α-cristobalite SiO2(101) with 4.9 single silanols per nm², etch step (*O)3ZrF + HF(g) → (*O)2ZrF2···*OH (HF adding across the Zr-O back bond; Zr in place of the reacting Si atom), 1.63 nm² cell by HSE06-D3(BJ)//r2SCAN+rVV10 -> calculated energy gap E_g of the thin slab with its surface states prior to the reaction 7.64 eV, E_HOMO − E_vac of the slab before reaction -9.11 eV, E_LUMO − E_vac of the slab before reaction -1.47 eV, calculated band gap of the thin slab at the transition state, including surface states 7.35 eV, calculated electronic gap of the thin slab model with surface-bound products, counting surface states 7.41 eV
Ni vacancy on Al-terminated D513 Ni2Al3(0001), ideal surface with the energetically preferred termination by DFT (r2SCAN) (remark: not checked against measurements; this ideal face wouldn't be stable in equilibrium) -> effective formation energy E_f,eff at T = 300 °C, referenced to the stoichiometric bulk 0.46 eV
bare Pnma-NiSi(010) (shortest cell edge along b), surface Si atom (bonded to 4 Ni and Si, and to F of the adsorbate; 0.1 Å above the adsorbate-free surface's top heavy atom; one of 2 alike) beside intact adsorbed MoF6, adsorbed at an areal density of 0.89/nm² by PBEsol ΔSCF on r2SCAN+rVV10 geometries (remark: its lab check passed, but had no case like this; the thin slab distorts; the surface is metastable, as it has a lower form; partly dissociated, with a bond stretched by over 18%; at best metastable, as a reacted form is lower) -> Fermi-referenced Si 2p3/2 XPS binding energy calibrated to a single measured peak 100.34 eV, Si 2p3/2 binding energy shift relative to the substrate peak 0.57 eV
an O vacancy with added Cl near the interface of amorphous Al2O3 on amorphous InGaZnO4, 6.4 Å into the amorphous InGaZnO4 from interface 1 by TASK (remark: one site in one model; a metastable level in HSE06; the glass itself may hold the carrier; includes a wider rearrangement of the stack; the same calculation in HSE06 missed its lab check) -> defect level (+2/+1) above E_V of a-InGaZnO₄ 0.17 eV
V_O–2H complex in amorphous InGaZnO₄ (quench rate 3 K/ps), 8 sampled electron trap sites, E_F at the CBM by HISS (remark: a learned potential made the glass; not checked against measurements) -> fraction of sites with stable charge state +2 88 %, fraction of sites with stable charge state 0 12 %
4H-SiC (P63mc) with Al on 2.08% of the Si sites (1.0×10²¹ cm⁻³), periodic array of neutral dopants, site beside 4 C (hexagonal), at the undoped r2SCAN lattice, site symmetry 3m, no spin-orbit coupling by TASK on r2SCAN geometries (remark: the same calculation in HSE06 missed its lab check; another form is close in energy, and other methods may prefer it) -> rigid-band optical mass of the undoped host at the same hole density 1.02 m0, unscreened plasma energy of the undoped host in the rigid-band approximation at the same hole concentration 1.17 eV
TiN (Fm-3m), interstitial Ag by DFT (r2SCAN) (remark: not checked against measurements) -> E_sol(Ag) vs. bulk Ag 12.66 eV
single Ge_Al defect 4.7 Å beneath the Al-terminated (001) surface of θ-CuAl₂ by r2SCAN+rVV10 on rescaled rev-vdW-DF2 geometries (remark: the same calculation in rev-vdW-DF2 missed its lab check on pure metals; not fully relaxed; run without spin, though it may be magnetic) -> substitution energy E_sub (Ge on the Al site, elemental solid reference states) 0.60 eV